Computed values

- initially clean buckled-dimer Si(100)-p(2×2) with 10.2 Cl atoms added per nm², one impact of a neutral 25 eV Ar atom, projectile launched perpendicular to the surface, aimed to miss chlorine 1.1 Å deep by 1.95 Å and silicon 4.3 Å deep by 1.75 Å, 0 K substrate, depths taken from the highest host atom, negative above it: r²SCAN molecular dynamics (remark: one trajectory, not a mean) slab KE at t = 452.4 fs 6.84 eV, slab KE at t = 494.4 fs 7.21 eV